Relaxed structures from a DFT study of the aqueous cleavage of the Si-N bond of Si(OSiH3)2(NH2)-NHSiH3 (a cluster model of silicon oxynitride) by two HF; 3 further explicit waters, its parts already together

They can include metastable forms and fragments. Learned potentials proposed many of the starting structures.

The reactants' complex (2 F, 20 H, 2 N, 5 O and 4 Si atoms, singlet), relaxed in B3LYP-D4 in a continuum of water:
33
pbc="F F F"
N -0.152 0.155 1.69
Si 0.624 -0.571 0.227
O 0.492 -2.166 0.407
Si -0.3 -3.58 0.076
O -0.297 0.01 -0.961
Si -0.394 0.669 -2.475
N 2.249 -0.145 0.152
Si 3.655 -1.153 0.316
F -1.857 3.039 -0.364
F -0.103 2.811 1.113
O 2.251 2.812 -0.177
O -2.832 -0.635 1.684
O -3.707 1.062 -0.271
H -1.16 -0.144 1.769
H -0.145 1.201 1.615
H 0.466 -4.676 0.705
H -0.37 -3.771 -1.391
H -1.668 -3.514 0.643
H -1.825 0.845 -2.799
H 0.234 -0.258 -3.446
H 0.314 1.969 -2.501
H 2.426 0.862 0.004
H 4.84 -0.265 0.257
H 3.648 -1.887 1.606
H 3.741 -2.159 -0.772
H -3.699 0.651 -1.148
H -1.047 2.938 0.315
H 2.043 2.957 -1.113
H -3.185 -0.07 0.949
H 0.319 -0.101 2.566
H -2.906 -1.547 1.362
H 1.381 2.88 0.283
H -3.034 1.779 -0.324

The products' complex (2 F, 20 H, 2 N, 5 O and 4 Si atoms, singlet), relaxed in B3LYP-D4 in a continuum of water:
33
pbc="F F F"
N 2.059 0.769 -1.461
Si 1.18 0.111 0.17
O 0.213 1.475 0.137
Si -0.286 2.54 1.299
O 2.655 0.221 0.92
Si 3.223 -0.133 2.428
N -1.946 -1.693 0.104
Si -2.307 -1.74 1.891
F 0.431 -0.463 1.611
F 0.633 -0.997 -3.129
O -2.318 0.746 -1.219
O -1.719 -0.198 -3.698
O 0.677 -1.242 -0.635
H 2.975 0.328 -1.594
H 2.219 1.779 -1.431
H -0.475 3.856 0.644
H -1.573 2.103 1.889
H 0.737 2.654 2.365
H 2.55 0.685 3.465
H 3.045 -1.571 2.743
H 4.67 0.186 2.424
H -2.366 -2.48 -0.407
H -2.253 -0.356 2.384
H -3.673 -2.293 1.985
H -1.32 -2.638 2.514
H -1.645 0.478 -4.388
H -0.914 -1.696 -0.115
H -2.281 -0.807 -0.363
H -0.776 -0.509 -3.522
H 1.51 0.545 -2.305
H -2.137 0.46 -2.152
H -1.464 1.095 -0.903
H 0.677 -1.215 -1.65

An intermediate (2 F, 20 H, 2 N, 5 O and 4 Si atoms, singlet), relaxed in B3LYP-D4 in a continuum of water:
33
pbc="F F F"
N 0.328 0.515 1.989
Si -0.383 -0.749 0.675
O -1.17 0.532 -0.06
Si -2.323 0.508 -1.257
O -1.183 -1.491 1.925
Si -2.136 -2.827 2.071
N 1.228 -1.205 0.207
Si 1.613 -2.589 -0.786
F -1.03 -1.858 -0.488
F 2.324 2.479 0.756
O 0.492 2.53 -2.586
O -0.29 3.26 -0.023
O 2.299 1.107 -1.194
H 0.82 0.033 2.748
H -0.433 1.04 2.43
H -1.771 0.024 -2.542
H -3.482 -0.322 -0.856
H -2.766 1.913 -1.418
H -3.386 -2.683 1.287
H -2.478 -2.959 3.507
H -1.417 -4.048 1.63
H 1.983 -0.947 0.844
H 1.028 -3.86 -0.292
H 1.192 -2.383 -2.191
H 3.093 -2.721 -0.753
H 1.856 0.283 -0.877
H 0.983 1.209 1.604
H 0.164 2.963 -1.762
H 0.873 3.243 -3.121
H 0.608 3.208 0.354
H -0.644 2.356 0.103
H 2.352 1.88 -0.115
H 1.654 1.559 -1.807

An intermediate (2 F, 20 H, 2 N, 5 O and 4 Si atoms, singlet), relaxed in B3LYP-D4 in a continuum of water:
33
pbc="F F F"
N 1.122 2.15 -0.111
Si 1.031 0.246 0.195
O -0.017 0.041 -1.143
Si 0.051 0.111 -2.764
O -0.317 0.486 1.283
Si -0.354 0.786 2.896
N 0.976 -1.671 0.55
Si 2.161 -2.739 -0.279
F 2.409 0.026 -0.808
F 2.113 0.419 1.517
O -1.81 -2.374 -0.187
O -2.699 0.345 0.069
O -1.711 2.913 -0.778
H 1.458 2.666 0.707
H 1.746 2.393 -0.885
H -1.337 0.162 -3.291
H 0.722 -1.074 -3.36
H 0.769 1.327 -3.237
H 0.238 -0.325 3.685
H 0.343 2.049 3.249
H -1.783 0.919 3.277
H -3.372 0.455 0.757
H 1.976 -2.618 -1.735
H 3.519 -2.375 0.163
H 1.854 -4.125 0.15
H -2.293 -2.929 0.444
H -2.242 -1.494 -0.13
H -1.824 3.044 -1.731
H -2.158 2.061 -0.587
H -1.825 0.394 0.542
H 0.008 -1.975 0.323
H 0.183 2.516 -0.345
H 1.061 -1.808 1.564

An intermediate (2 F, 20 H, 2 N, 5 O and 4 Si atoms, singlet), relaxed in B3LYP-D4 in a continuum of water:
33
pbc="F F F"
N -0.295 1.084 1.303
Si -1.076 -0.144 0.048
O -1.659 1.153 -0.78
Si -2.428 1.403 -2.222
O -1.852 -0.884 1.293
Si -2.917 -2.138 1.473
N 0.609 -0.742 -0.381
Si 0.803 -2.33 -1.238
F -1.713 -1.248 -1.105
F 1.53 2.778 0.181
O 3.441 1.682 1.506
O 2.22 -0.701 1.919
O 1.754 1.291 -1.881
H 0.193 0.615 2.072
H -1.04 1.64 1.734
H -1.61 0.882 -3.343
H -3.76 0.752 -2.229
H -2.594 2.867 -2.369
H -4.153 -1.888 0.694
H -3.247 -2.212 2.915
H -2.302 -3.413 1.04
H 1.229 -0.75 0.471
H 0.041 -3.356 -0.506
H 0.378 -2.169 -2.638
H 2.253 -2.615 -1.167
H 1.049 0.006 -0.996
H 0.378 1.764 0.873
H 2.717 2.165 1.005
H 3.594 2.204 2.307
H 2.882 -1.408 1.914
H 2.734 0.145 1.82
H 1.679 1.962 -1.136
H 1.162 1.606 -2.58
